crystal	space group	method	result
La5Au3	P63/mcm	r2SCAN meta-GGA	mean Bader basin volume (La) 27.3 Å³; mean Bader basin volume (Au) 34.8 Å³
monoclinic CaCr3MgNa3O24Si8	P2	r²SCAN+U	mean Bader basin volume (Na) 7.8 Å³; mean Bader basin volume (Ca) 11.4 Å³; mean Bader basin volume (Mg) 4.5 Å³; mean Bader basin volume (Cr) 7.7 Å³; mean Bader basin volume (Si) 2.8 Å³; mean Bader basin volume (O) 14.2 Å³
tetragonal F6Fe2Zn	P42/mnm	r²SCAN+U	mean Bader basin volume (Zn) 8.7 Å³; mean Bader basin volume (Fe) 9.8 Å³; mean Bader basin volume (F) 13.3 Å³
antiperovskite Sr3SnO	Pm-3m	r²SCAN+rVV10	mean Bader basin volume (Sr) 20.3 Å³; mean Bader basin volume (Sn) 56.9 Å³; mean Bader basin volume (O) 16.6 Å³
Ba2Zn(PO4)2	C2/m	r2SCAN meta-GGA	mean Bader basin volume (Ba) 24.6 Å³; mean Bader basin volume (Zn) 12.9 Å³; mean Bader basin volume (P) 2.8 Å³; mean Bader basin volume (O) 16.4 Å³
monoclinic KPPbS4	P21/m	r²SCAN+rVV10	mean Bader basin volume (K) 21.4 Å³; mean Bader basin volume (Pb) 23.5 Å³; mean Bader basin volume (P) 9.8 Å³; mean Bader basin volume (S) 30.5 Å³
triclinic CaMn2O14P4	P1	r²SCAN+U	mean Bader basin volume (Ca) 12.0 Å³; mean Bader basin volume (Mn) 8.1 Å³; mean Bader basin volume (P) 2.8 Å³; mean Bader basin volume (O) 15.8 Å³
TiNi4Pt3	I4/mmm	r2SCAN meta-GGA	mean Bader basin volume (Ti) 8.9 Å³; mean Bader basin volume (Ni) 10.8 Å³; mean Bader basin volume (Pt) 16.8 Å³
Sm2Mn12P7	P-6	r2SCAN meta-GGA	mean Bader basin volume (Sm) 16.9 Å³; mean Bader basin volume (Mn) 11.6 Å³; mean Bader basin volume (P) 18.6 Å³
monoclinic AuFe2Pt6	C2/m	r2SCAN meta-GGA	mean Bader basin volume (Fe) 9.8 Å³; mean Bader basin volume (Pt) 16.5 Å³; mean Bader basin volume (Au) 16.5 Å³
cubic AuMg3N	Pm-3m	r2SCAN meta-GGA	mean Bader basin volume (Mg) 5.7 Å³; mean Bader basin volume (Au) 39.5 Å³; mean Bader basin volume (N) 19.3 Å³
Ca(H2SO4)2(HSO4)2	P-1	r²SCAN+rVV10	mean Bader basin volume (Ca) 12.0 Å³; mean Bader basin volume (H) 1.4 Å³; mean Bader basin volume (S) 3.5 Å³; mean Bader basin volume (O) 17.5 Å³